Simulation summary

Compound, Symmetry, System, Functional, Remark, Result
trigonal Se, P3121, +1% biaxial strain in the (0001) plane, MACE-MPA-0+D3(BJ) (machine-learned potential), -, energy difference ΔE with respect to the unstrained lattice 0.433 meV/atom; mean in-plane stress σ_∥ (positive = tensile) 0.239 GPa
Sn3TiSe8, "P-3m1, trigonal", "+2% uniaxial strain along [1-100], other dimensions held", PBE+D3(BJ), -, energy difference ΔE with respect to the unstrained lattice 3.066 meV/atom; σ_uniaxial (tensile > 0) 2.044 GPa
ordered Ga0.25Al0.75N, "R-3m, rhombohedral", "+1.5% biaxial strain in the (11-20) plane, other dimensions held", PBE, -, energy difference ΔE with respect to the unstrained lattice 7.409 meV/atom; mean in-plane stress σ_∥ (positive = tensile) 8.943 GPa
ordered YSc0.5Al0.5N2, "R-3m, rhombohedral", +1.5% biaxial strain in the (10-10) plane, HSE06, doubtful: it includes the strain energy of another functional's geometry, energy difference ΔE with respect to the unstrained lattice 11.08 meV/atom
AlGa2P2Sb, "Imm2, orthorhombic", -2.25% biaxial strain in the (001) plane, CHGNet 0.3.0 (machine-learned potential), -, energy difference ΔE with respect to the unstrained lattice 3.948 meV/atom; mean in-plane stress σ_∥ (positive = tensile) -1.232 GPa
ordered YSc0.5In0.5N2, "Cm, monoclinic", -1% biaxial strain in the (001) plane, PET-OMAD-S (machine-learned potential), -, energy difference ΔE with respect to the unstrained lattice 2.841 meV/atom; mean in-plane stress σ_∥ (positive = tensile) -3.521 GPa
Ti2NaCAs, "P4mm, tetragonal", -3.6% uniaxial strain along [100], RPBE, -, energy difference ΔE with respect to the unstrained lattice 7.670 meV/atom; σ_uniaxial (tensile > 0) -2.866 GPa
cubic perovskite barium metatitanate, -, -1.2% uniaxial strain along [110], PET-OMat-S (machine-learned potential), -, energy difference ΔE with respect to the unstrained lattice 1.584 meV/atom; σ_uniaxial (tensile > 0) -3.255 GPa
MnCoAgSn, F-43m, -1.6% uniaxial strain along [111], SevenNet-l3i5 (machine-learned potential), -, energy difference ΔE with respect to the unstrained lattice 1.261 meV/atom; σ_uniaxial (tensile > 0) -1.591 GPa
indium monoarsenide, -, -2% biaxial strain in the (001) plane, PET-OMat-S (machine-learned potential), -, energy difference ΔE with respect to the unstrained lattice 5.493 meV/atom; mean in-plane stress σ_∥ (positive = tensile) -1.479 GPa
Sc2Ge2Te5, P-3m1, "+4.5% biaxial strain in the (0001) plane, other dimensions held", rev-vdW-DF2, -, energy difference ΔE with respect to the unstrained lattice 30.98 meV/atom; mean in-plane stress σ_∥ (positive = tensile) 3.504 GPa
elpasolite caesium lithium yttrium chloride, "Fm-3m, cubic", +2% uniaxial strain along [110], r²SCAN, -, energy difference ΔE with respect to the unstrained lattice 1.093 meV/atom; σ_uniaxial (tensile > 0) 0.588 GPa
Cu3Ni2, "C2/m, monoclinic", -1.5% biaxial strain in the (001) plane, LDA, -, energy difference ΔE with respect to the unstrained lattice 4.936 meV/atom; mean in-plane stress σ_∥ (positive = tensile) -4.962 GPa
aluminium arsenide, -, +1.5% uniaxial strain along [001], PBE+D3(BJ), -, energy difference ΔE with respect to the unstrained lattice 1.155 meV/atom; σ_uniaxial (tensile > 0) 1.120 GPa
ZnCu, "R-3m, rhombohedral", +2.25% biaxial strain in the (0001) plane, MACE-MPA-0 (machine-learned potential), -, energy difference ΔE with respect to the unstrained lattice 7.198 meV/atom; mean in-plane stress σ_∥ (positive = tensile) 3.706 GPa
SiO2, P6222, -1% biaxial strain in the (0001) plane, PBE+D3(BJ), -, energy difference ΔE with respect to the unstrained lattice 1.015 meV/atom; mean in-plane stress σ_∥ (positive = tensile) -1.171 GPa
TiCoNiSi6, P3m1, -2% uniaxial strain along [1-100], PBEsol, -, energy difference ΔE with respect to the unstrained lattice 2.514 meV/atom; σ_uniaxial (tensile > 0) -3.198 GPa
Ti5W3C4, R3m, +0.5% biaxial strain in the (0001) plane, PET-MAD-S 1.6 (machine-learned potential), -, energy difference ΔE with respect to the unstrained lattice 0.758 meV/atom; mean in-plane stress σ_∥ (positive = tensile) 1.882 GPa
NiPd3Co4, "Amm2, orthorhombic", "-3% biaxial strain in the (001) plane, other dimensions held", PBEsol, doubtful, energy difference ΔE with respect to the unstrained lattice 38.18 meV/atom
ordered Hf0.25Ti0.75O2, "P2/m, monoclinic", -1% biaxial strain in the (001) plane, SevenNet-0 (machine-learned potential), -, energy difference ΔE with respect to the unstrained lattice 1.944 meV/atom; mean in-plane stress σ_∥ (positive = tensile) -2.780 GPa
disilicon dinitride oxide, "Cmc21, orthorhombic", -1.5% biaxial strain in the (001) plane, PBEsol, -, energy difference ΔE with respect to the unstrained lattice 5.553 meV/atom; mean in-plane stress σ_∥ (positive = tensile) -4.562 GPa
SnPt2S2Te3Se, -, "sheet, +2.4% uniaxial strain along a shortest lattice vector, other dimensions held", PET-MAD-S 1.6 (machine-learned potential), -, energy difference ΔE with respect to the unstrained lattice 4.993 meV/atom; uniaxial stress (tension positive) 1.565 N/m
Hf3ZrO8, P-42m, +1% uniaxial strain along [001], LDA, -, energy difference ΔE with respect to the unstrained lattice 1.010 meV/atom; σ_uniaxial (tensile > 0) 3.437 GPa
MoSiC2, "R3m, rhombohedral", "+2.4% biaxial strain in the (10-10) plane, other dimensions held", PET-MAD-S 1.6 (machine-learned potential), -, energy difference ΔE with respect to the unstrained lattice 19.75 meV/atom; mean in-plane stress σ_∥ (positive = tensile) 11.12 GPa
anti-CdI2-type ditantalum carbide, -, -2.4% biaxial strain in the (0001) plane, PBE, doubtful: it includes the strain energy of another functional's geometry, energy difference ΔE with respect to the unstrained lattice 49.77 meV/atom
FeMnCa2Si2, "P-4m2, tetragonal", +4.5% shear strain between [001] and [100], SevenNet-0 (machine-learned potential), -, energy difference ΔE with respect to the unstrained lattice 3.785 meV/atom; σ_shear 1.370 GPa
Al8Cu4AgIr3, "Cm, monoclinic", +1% biaxial strain in the (100) plane, PET-OMAD-S (machine-learned potential), -, energy difference ΔE with respect to the unstrained lattice 2.287 meV/atom; mean in-plane stress σ_∥ (positive = tensile) 2.480 GPa
Sn4Ge4Te9S3, P1, "-4.5% uniaxial strain along [100], other dimensions held", rVV10, -, energy difference ΔE with respect to the unstrained lattice 10.86 meV/atom; σ_uniaxial (tensile > 0) -2.565 GPa
AlGaInSb3, "P3m1, trigonal", "+2.25% uniaxial strain along [1-100], other dimensions held", PBE, -, energy difference ΔE with respect to the unstrained lattice 3.743 meV/atom; σ_uniaxial (tensile > 0) 1.679 GPa
Al4NiPt2Co, "I4mm, tetragonal", +2% biaxial strain in the (001) plane, PET-OMat-S (machine-learned potential), -, energy difference ΔE with respect to the unstrained lattice 1.791 meV/atom; mean in-plane stress σ_∥ (positive = tensile) 1.147 GPa
ordered In0.5Ga0.5S, -, "two-dimensional crystal, -2% biaxial strain in its plane", PBEsol, -, energy difference ΔE with respect to the unstrained lattice 7.702 meV/atom; mean in-plane stress (σ_xx + σ_yy)/2 (negative in compression) -2.050 N/m
ordered Zr0.5Ti0.5O2, "Pmn21, orthorhombic", +4.5% shear strain between [100] and [010], PET-OMat-S (machine-learned potential), -, energy difference ΔE with respect to the unstrained lattice 2.170 meV/atom; σ_shear 0.817 GPa